formula  symmetry  experimental value  theory  result
BiHgInS4  Imma, orthorhombic  -  r2SCAN+rVV10  energy separation ΔE to the next valence band 0.01 eV
KTl2LaCl6  P2_1/c, monoclinic  -  r2SCAN+rVV10  computed energy band gap 4.40 eV
C15H13AgN8O3  P-1, triclinic  -  r2SCAN+rVV10  mean Bader charge on silver atoms 0.70 e; mean Bader charge on carbon atoms 0.21 e; mean Bader charge on oxygen atoms -0.58 e; mean Bader charge on nitrogen atoms -0.45 e; mean Bader charge on hydrogen atoms 0.11 e
Sr3Ni7B2  R-3m  -  DFT-r2SCAN  E_form -0.15 eV atom⁻¹
Ba3Fe3NbSi2O14  P321, trigonal  -  r2SCAN+U  Js 0.17 T
La3Rh9B2As  P-3m1, trigonal  -  DFT-r2SCAN  average volume per atom 16.6 Å³ per atom
Cs2LiLuSb2  Ibam, orthorhombic  -  r2SCAN+rVV10  bulk modulus K 20 GPa
La3Pt2Al4  C2/m, monoclinic  -  DFT-r2SCAN  ħω_p (intraband, unscreened) 2.80 eV; smallest principal Drude plasma energy ħω_p 1.99 eV; lowest bulk plasmon energy 12.57 eV; plasmonic FOM (−Re ε/Im ε) at 633 nm 0.22; total solar absorptance of an opaque surface 41 %; visible light transmittance of a 10 nm film 29 %
CaGeSi  C2/m, monoclinic  -  DFT-r2SCAN  ħω_p (intraband, unscreened) 1.96 eV; smallest principal Drude plasma energy ħω_p 1.69 eV; lowest bulk plasmon energy 0.64 eV; threshold photon energy ħω_ib for interband absorption 0.83 eV; width of the transparent region above the plasmon frequency 0.19 eV; total solar absorptance of an opaque surface 60 %
BaPdNpTe3  P2_1/m, monoclinic  -  r2SCAN+rVV10  Js 0.22 T; spin polarisation P(EF) 31 %
Ti4Ni2Ga5  P2/m, monoclinic  -  DFT-r2SCAN  average volume per atom 14.8 Å³ per atom
C9H14CuF3O3S  P-1, triclinic  -  r2SCAN+rVV10  average volume per atom 9.3 Å³ per atom
RhPtGe4  C2/c, monoclinic  -  DFT-r2SCAN  E_form -0.28 eV atom⁻¹
CaNi2SiAs  I4mm  -  DFT-r2SCAN  plasma energy ħω_p 4.41 eV; root-mean-square Fermi velocity 4.34 ×10⁵ m/s; product of resistivity and mean free path 11.9 ×10⁻¹⁶ Ω m²; minimum plasma frequency 4.17 eV; largest principal plasma frequency 4.87 eV; figure of merit ρλ along the optimal transport axis 11.1 ×10⁻¹⁶ Ω m²
Nb4Co5Bi5  I-4, tetragonal  -  DFT-r2SCAN  mh* (ab plane) 3.2 mₑ; hole effective mass along [001] 1.3 mₑ
KHIF  Cm  -  r2SCAN+rVV10  distance to the convex hull 11 meV per atom; cohesive energy Ec 3.08 eV atom⁻¹; theoretical density 3.25 g/cc; formation enthalpy with spin-orbit coupling -1.677 eV atom⁻¹
LiSc2TaO6  R3, rhombohedral  -  DFT-r2SCAN  mh* (ab plane) 5.8 mₑ; hole effective mass along [001] 6.3 mₑ
GaPSe4  C222_1, orthorhombic  -  r2SCAN+rVV10  computed Eg (direct) 1.80 eV
Sc3Ni2Si3  Cmcm  -  DFT-r2SCAN  L* (CIELAB colour) 74; CIE 1976 a* coordinate 0.00; b* 5; C* value in CIELAB color space 5
AgFe3(SO4)2(OH)6  R-3m, rhombohedral  refractive index = 1.882 (argentojarosite, at 589 nm, in the basal plane), refractive index = 1.785 (argentojarosite, at 589 nm, along c)  r2SCAN+U shifted to the HSE06 gap  no(589 nm) 1.86; refractive index n in the crystallographic c direction at λ = 589 nm 1.82
C2H5N3O4S2  P212121  -  r2SCAN+rVV10  energy separation ΔE to the next valence band 0.00 eV
Ti3Ta  Cmcm, orthorhombic  -  DFT-r2SCAN  L* (CIELAB colour) 80; CIE 1976 a* coordinate -1; b* 3; C* value in CIELAB color space 3
TmBe13  Fm-3c, cubic  -  DFT-r2SCAN  real part of the relative permittivity at 633 nm 4.2; ε″(633 nm) 17
LaCuAl2Si  I4mm  -  DFT-r2SCAN  absorptive part of the interband relative permittivity at 3 eV 17; absorptive part of the interband relative permittivity at 5 eV 8.1
Ru2RhAl3  Cmmm, orthorhombic  -  DFT-r2SCAN  density of states at the Fermi level 0.61 per eV per atom
Ga8Al  P-1  -  DFT-r2SCAN  average QTAIM atomic volume of Ga 18.6 Å³; average QTAIM atomic volume of Al 14.6 Å³
ScMgRuPd  P4mm, tetragonal  -  DFT-r2SCAN  E_form -0.57 eV atom⁻¹
Y8IrAg2  C2/m, monoclinic  -  DFT-r2SCAN  Y 4d PDOS at EF (states/eV/Y atom) 0.69; Ir 5d PDOS at EF (states/eV/Ir atom) 0.18; Ag 4d PDOS at EF (states/eV/Ag atom) 0.043
NiZrSnSe3  Cmcm, orthorhombic  -  r2SCAN+rVV10  L* (CIELAB colour) 73; CIE 1976 a* coordinate 1; b* 6; C* value in CIELAB color space 6
ScZrTa2C4  I4/mmm, tetragonal  -  DFT-r2SCAN  reflectivity (450 nm) 40 %; reflectivity (550 nm) 40 %; reflectivity (633 nm) 39 %; reflectivity (650 nm) 39 %
C6H14N2O10  P-1, triclinic  -  r2SCAN+rVV10  mean Bader charge on carbon atoms 0.45 e; mean Bader charge on hydrogen atoms 0.41 e; mean Bader charge on oxygen atoms -0.93 e; mean Bader charge on nitrogen atoms 0.45 e
Cu2SnF8  C2/m  -  DFT-r2SCAN  46 component of the elastic stiffness tensor in Voigt notation 3.5 GPa